Computed values

crystal, space group, method, result
Ca₄AlGa₃As₄O₄, No. 8, HSE06, mean distance from Al to its nearest neighbour 1.751 Å; mean distance from Ga to its nearest neighbour 1.866 Å
CeNiAl₃Si, No. 8, r²SCAN, mean distance from Al to its nearest neighbour 2.428 Å; mean distance from Si to its nearest neighbour 2.559 Å